Computed values

[r²SCAN+rVV10] Cu5Pt7(20-1) slab in C2/m: vacuum work function = 5.16 eV
[DFT-r2SCAN] CHf2 in P-3m1: formation enthalpy = -0.73 eV per atom
[DFT-r2SCAN] Ga6LiTi(211) slab in P4/mmm: specific surface energy = 0.92 J/m^2
[r²SCAN+U] Ca2CrFeO5 in Pnma: max. atomic moment = 3.69 Bohr magnetons, magnetization = 0.00 T, energy of the lowest non-ferromagnetic order relative to the ferromagnetic state = -121 meV per magnetic atom
[DFT-r2SCAN] Fe3Sn7 in Im-3m: formation enthalpy = 0.23 eV per atom
[DFT-r2SCAN] Ca2NO3P in Pnma: net magnetization = 0.00 μB per atom
[DFT-r2SCAN] BaSi2-type strontium digermanide: volumetric mass density = 4.77 g/cc, E_compound − E_competing phases = 17 meV atom⁻¹, atomisation energy per atom = 3.74 eV per atom
[DFT-r2SCAN] AlCu2(10-12) slab in P63/mmc: vacuum work function = 4.70 eV
[DFT-r2SCAN] BaPd2Zn2 in Fddd: shear modulus = 10 GPa, Young's modulus (Y) = 28 GPa
[r²SCAN+U] huntite-type B4Cr3NdO12: phonon mean free path at 50% cumulative lattice thermal conductivity at 300 K (BTE, r2SCAN+U) = 19.2 nm, four-phonon contribution to the total scattering rate of heat-carrying phonons at 300 K (BTE, r2SCAN+U) = 14.3 %
[G0W0@r²SCAN] GeRhZr in Pnma: inelastic lifetime τ of 2 eV electrons in the G0W0 approximation = 6.2 fs, electron IMFP at 2 eV (G0W0) = 1.5 nm, electron IMFP at 5 eV (G0W0) = 0.5 nm, G0W0 quasiparticle lifetime of holes 2 eV below the Fermi level = 5.5 fs, inelastic scattering length of holes at 2 eV in the G0W0 approximation = 1.0 nm
[the Boltzmann equation for a metal (r²SCAN, scaled by Ziman's formula, with PBEsol's spin-orbit correction)] CuSb3Ti5 in P63/mcm: ρ_ph(77 K) from Ziman's formula (r2SCAN, with any SOC correction) = 7.05 μΩ-cm